Calculated properties

Q: What does r2SCAN+rVV10 give for rhombohedral potassium scandium zirconium selenide (K3Sc3ZrSe8) (space group No. 166)?
A: The electron density of states mass is 0.86 m_e, the effective density of conduction states at 300 K is 2e+19 per cm³, the distance to the next conduction band is 0.08 eV, the hole mass is 0.56 m_e, the hole density of states mass is 1.4 m_e and the effective density of valence states at 300 K is 4.2e+19 per cm³.

Q: What does r²SCAN give for SrMg2CrN4 (space group Pmn21)?
A: The electron density of states mass is 7.0 m_e, the effective density of conduction states at 300 K is 4.7e+20 per cm³, the distance to the next conduction band is 0.00 eV, the hole mass is 2.1 m_e, the hole density of states mass is 2.4 m_e and the effective density of valence states at 300 K is 9.2e+19 per cm³.

Task: estimate the r2SCAN+rVV10 result for monoclinic potassium gallium sulfide (K3GaS3) (space group No. 12).
Answer: electron density of states mass 0.36 m_e, effective density of conduction states at 300 K 5.4e+18 per cm³, distance to the next conduction band 0.86 eV, hole mass 3.9 m_e, hole density of states mass 3.1 m_e and effective density of valence states at 300 K 1.4e+20 per cm³

Q: What does r2SCAN+rVV10 give for CsRb(SH)2 (space group Pm)?
A: The electron density of states mass is 0.43 m_e, the effective density of conduction states at 300 K is 7e+18 per cm³, the distance to the next conduction band is 0.26 eV, the hole mass is 1.8 m_e, the hole density of states mass is 2.6 m_e and the effective density of valence states at 300 K is 1.1e+20 per cm³.

Task: estimate the r²SCAN result for tetragonal silver palladium gallium fluoride (AgPdGaF6) (space group No. 102).
Answer: electron density of states mass 24 m_e, effective density of conduction states at 300 K 2.9e+21 per cm³, distance to the next conduction band of its spin 0.00 eV, hole mass 6.6 m_e, hole density of states mass 20 m_e and effective density of valence states at 300 K 2.2e+21 per cm³

Q: What does r²SCAN give for trigonal aluminum chromium selenide (Al2Cr4Se9) (space group No. 165)?
A: The electron density of states mass is 0.56 m_e, the effective density of conduction states at 300 K is 1.1e+19 per cm³, the distance to the next conduction band of its spin is 0.19 eV, the distance to the conduction bottom of the other spin is 0.78 eV, the hole mass is 0.54 m_e and the hole density of states mass is 0.34 m_e.

Task: estimate the r²SCAN result for monoclinic HfCaGeO5 (space group No. 15).
Answer: electron density of states mass 0.46 m_e, effective density of conduction states at 300 K 7.7e+18 per cm³, distance to the next conduction band 0.85 eV, hole mass 1.3 m_e, hole density of states mass 3.7 m_e and effective density of valence states at 300 K 1.8e+20 per cm³

Q: What does r2SCAN+rVV10 give for tetragonal calcium aluminum selenide (CaAl2Se4) (space group No. 125)?
A: The electron density of states mass is 0.46 m_e, the effective density of conduction states at 300 K is 7.8e+18 per cm³, the distance to the next conduction band is 0.88 eV, the hole mass is 0.74 m_e, the hole density of states mass is 2.2 m_e and the effective density of valence states at 300 K is 8.4e+19 per cm³.

Task: estimate the r2SCAN+rVV10 result for C10H12Br4CuN2 (space group C2/c).
Answer: electron density of states mass 11 m_e, effective density of conduction states at 300 K 8.5e+20 per cm³, distance to the next conduction band of its spin 0.00 eV, distance to the conduction bottom of the other spin 1.75 eV, hole mass 3.1 m_e and hole density of states mass 2.3 m_e

Q: What does r²SCAN give for tetragonal RuTl2OF5 (space group No. 107)?
A: The electron density of states mass is 21 m_e, the effective density of conduction states at 300 K is 2.3e+21 per cm³, the distance to the next conduction band of its spin is 0.63 eV, the hole mass is 5.2 m_e, the hole density of states mass is 5.1 m_e and the effective density of valence states at 300 K is 2.9e+20 per cm³.

Q: What does r2SCAN+rVV10 give for hexagonal AgNd3SiSe7 (space group No. 173)?
A: The electron density of states mass is 1.3 m_e, the effective density of conduction states at 300 K is 3.7e+19 per cm³, the distance to the next conduction band is 0.49 eV, the hole mass is 1.0 m_e, the hole density of states mass is 1.8 m_e and the effective density of valence states at 300 K is 6e+19 per cm³.

Q: What does r²SCAN give for trigonal potassium lithium niobium fluoride (K3Li2NbF9) (space group No. 164)?
A: The electron density of states mass is 20 m_e, the effective density of conduction states at 300 K is 2.2e+21 per cm³, the distance to the next conduction band of its spin is 0.00 eV, the distance to the conduction bottom of the other spin is 0.43 eV, the hole mass is 25 m_e and the hole density of states mass is 13 m_e.

Task: estimate the r2SCAN+rVV10 result for monoclinic calcium cerium bromide (CaCeBr6) (space group No. 12).
Answer: electron density of states mass 41 m_e, effective density of conduction states at 300 K 6.7e+21 per cm³, distance to the next conduction band 0.09 eV, hole mass 2.9 m_e, hole mass within layers 2.3 m_e and hole density of states mass 4.4 m_e

Task: estimate the r²SCAN result for triclinic lanthanum indium chromium sulfide (La3InCrS7) (space group No. 1).
Answer: electron density of states mass 6.1 m_e, effective density of conduction states at 300 K 3.7e+20 per cm³, distance to the next conduction band of its spin 0.42 eV, distance to the conduction bottom of the other spin 0.01 eV, hole mass 8.0 m_e and hole density of states mass 4.1 m_e

Q: What does r²SCAN give for tetragonal thallium metaphosphate (space group No. 114)?
A: The electron density of states mass is 1.6 m_e, the effective density of conduction states at 300 K is 5e+19 per cm³, the distance to the next conduction band is 0.12 eV, the hole mass is 1.6 m_e, the hole density of states mass is 1.6 m_e and the effective density of valence states at 300 K is 5.1e+19 per cm³.

Task: estimate the r2SCAN+rVV10 result for tetragonal ReRb2Br5Cl (space group No. 107).
Answer: electron density of states mass 2.6 m_e, effective density of conduction states at 300 K 1e+20 per cm³, distance to the next conduction band of its spin 0.11 eV, hole mass 1.9 m_e, hole density of states mass 3.0 m_e and effective density of valence states at 300 K 1.3e+20 per cm³